{"compound": "SiO2 (amorphous, 4.1 surface OH per nm²)", "system": "Si atom (in C7H9O2Si; bonded to 2 O and C, and to O of the surface) of the adsorbed product of the step O-SiPh(OMe)2* + H2O → O-SiPh(OH)(OMe)* + MeOH (earlier: SiPh(OMe)3 binds at O-H and loses OMe as MeOH), at a coverage of 0.69/nm²", "method": "r2SCAN ΔSCF on r2SCAN+rVV10 geometries", "remark": "its lab check passed, but had no case like this; one small patch, and a learned potential made the glass; the surface is metastable, as it has a lower form; the product may have lower forms", "Si 2p3/2 binding energy (referenced to the vacuum level of the adsorbate-free surface, calibrated to one measured line) [eV]": 108.00, "Si 2p3/2 binding energy shift relative to the substrate peak [eV]": -0.86, "Si 2p3/2 XPS shift due to initial-state effects, measured from the substrate's own peak [eV]": -0.80, "screening component of the substrate-referenced silicon 2p3/2 binding-energy shift [eV]": -0.06}
{"compound": "clean (100) surface of silicon with p(2×2) ordering of buckled dimers", "system": "surface Si atom (bonded to 3 Si, and to N of the adsorbate; 0.4 Å below the adsorbate-free surface's top heavy atom; one of 2 alike) beside intact adsorbed N2O, at a coverage of 0.85/nm²", "method": "HSE06 ΔSCF on r2SCAN+rVV10 geometries", "remark": "at best metastable, as a reacted form is lower", "Si 2p3/2 binding energy (referenced to the vacuum level of the adsorbate-free surface, calibrated to one measured line) [eV]": 104.57, "Si 2p3/2 binding energy shift relative to the substrate peak [eV]": 0.28}